First-principles data

ZrPtPd2 in Cmcm was studied in MACE-MPA-0 (machine-learned potential), where its Hill shear modulus equals 77.99 GPa, its isotropic Young's modulus in the Voigt–Reuss–Hill (VRH) scheme equals 205.6 GPa, its Hill-averaged Poisson ratio equals 0.318, its longitudinal wave speed cL in a polycrystal equals 4.835 km s⁻¹, its transverse sound velocity vt of the polycrystalline aggregate equals 2.496 km s⁻¹ and its Debye temperature (elastic) equals 326.5 K.
Pb4SSe2Te in R3m was studied in PET-OMat-S (machine-learned potential), where its Hill shear modulus equals 21.99 GPa, its isotropic Young's modulus in the Voigt–Reuss–Hill (VRH) scheme equals 56.35 GPa, its second-order elastic constant C11 equals 70.96 GPa, its second-order elastic constant C12 equals 24.37 GPa, its second-order elastic constant C13 equals 34.21 GPa and its second-order elastic constant C33 equals 59.09 GPa.
Cs2K2AuCl3 in P4/mmm was studied in MACE-MPA-0 (machine-learned potential), where its Hill shear modulus equals 5.48 GPa, its isotropic Young's modulus in the Voigt–Reuss–Hill (VRH) scheme equals 14.34 GPa, its largest normal-mode wavenumber at the simulation cell's Brillouin-zone center equals 141.2 cm-1, its energy relative to the composition-weighted average of K4AuCl3 and Cs4AuCl3 in their Pm-3m forms equals 22.39 meV atom⁻¹, its Hill-averaged Poisson ratio equals 0.310 and its longitudinal wave speed cL in a polycrystal equals 2.434 km s⁻¹.
TaIrCoAl in R3m was studied in GGA-PBEsol, where its Hill shear modulus equals 68.32 GPa, its isotropic Young's modulus in the Voigt–Reuss–Hill (VRH) scheme equals 187.1 GPa, its second-order elastic constant C11 equals 367.7 GPa, its second-order elastic constant C12 equals 187.7 GPa, its second-order elastic constant C13 equals 156.6 GPa and its second-order elastic constant C33 equals 405.6 GPa.
Within PET-OMat-S (machine-learned potential), Ti2RuSi2 in Immm is found to have a Hill shear modulus of 85.93 GPa, an isotropic Young's modulus in the Voigt–Reuss–Hill (VRH) scheme of 220.8 GPa, a Hill-averaged Poisson ratio of 0.285, a longitudinal wave speed cL in a polycrystal of 7.104 km s⁻¹, a transverse sound velocity vt of the polycrystalline aggregate of 3.898 km s⁻¹ and a Debye temperature (elastic) of 526.3 K.
SrCaSn in F-43m was studied in PET-OMat-S (machine-learned potential), where its Hill shear modulus equals 17.92 GPa, its isotropic Young's modulus in the Voigt–Reuss–Hill (VRH) scheme equals 43.92 GPa, its second-order elastic constant C11 equals 57.54 GPa, its second-order elastic constant C12 equals 11.17 GPa, its second-order elastic constant C44 equals 15.08 GPa and its Hill-averaged Poisson ratio equals 0.225.
Cd5ZnTe2S2Se2 in Cm was studied in GGA-PBEsol, where its Hill shear modulus equals 16.24 GPa, its isotropic Young's modulus in the Voigt–Reuss–Hill (VRH) scheme equals 44.05 GPa, its largest normal-mode wavenumber at the simulation cell's Brillouin-zone center equals 279.6 cm-1, its energy relative to the composition-weighted average of Cd5ZnS4Se2 and Cd5ZnTe4Se2 in their Cm forms equals 22.16 meV atom⁻¹, its Hill-averaged Poisson ratio equals 0.357 and its longitudinal wave speed cL in a polycrystal equals 3.634 km s⁻¹.
Within GGA-PBEsol, SrBa2Br5Cl in Cm is found to have a Hill shear modulus of 10.63 GPa, an isotropic Young's modulus in the Voigt–Reuss–Hill (VRH) scheme of 28.50 GPa, a Hill-averaged Poisson ratio of 0.341, a longitudinal wave speed cL in a polycrystal of 3.207 km s⁻¹ and a transverse sound velocity vt of the polycrystalline aggregate of 1.575 km s⁻¹.
Within r²SCAN, BaCuP in P-6m2 is found to have a Hill shear modulus of 41.02 GPa, an isotropic Young's modulus in the Voigt–Reuss–Hill (VRH) scheme of 101.1 GPa, a second-order elastic constant C11 of 127.9 GPa, a second-order elastic constant C12 of 36.11 GPa and a second-order elastic constant C13 of 30.61 GPa.
CaCd2PdPt in Cmcm was studied in PET-MAD-S 1.6 (machine-learned potential), where its Hill shear modulus equals 21.50 GPa, its isotropic Young's modulus in the Voigt–Reuss–Hill (VRH) scheme equals 59.42 GPa, its Hill-averaged Poisson ratio equals 0.382, its longitudinal wave speed cL in a polycrystal equals 3.587 km s⁻¹, its transverse sound velocity vt of the polycrystalline aggregate equals 1.566 km s⁻¹ and its Debye temperature (elastic) equals 189.5 K.
Within SevenNet-l3i5 (machine-learned potential), Mg2HgCd3S3Te3 in P31m is found to have a Hill shear modulus of 13.90 GPa, an isotropic Young's modulus in the Voigt–Reuss–Hill (VRH) scheme of 37.46 GPa, a largest normal-mode wavenumber at the simulation cell's Brillouin-zone center of 312.7 cm-1, an energy relative to the composition-weighted average of MgCdSTe and HgCdSTe in their P3m1 forms of 1.002 meV atom⁻¹, a Hill-averaged Poisson ratio of 0.347 and a longitudinal wave speed cL in a polycrystal of 3.494 km s⁻¹.
TiPdSi in P-6m2 was studied in PET-OMAD-S (machine-learned potential), where its Hill shear modulus equals 60.32 GPa, its isotropic Young's modulus in the Voigt–Reuss–Hill (VRH) scheme equals 160.5 GPa, its second-order elastic constant C11 equals 284.6 GPa, its second-order elastic constant C12 equals 165.5 GPa, its second-order elastic constant C13 equals 115.0 GPa and its second-order elastic constant C33 equals 159.0 GPa.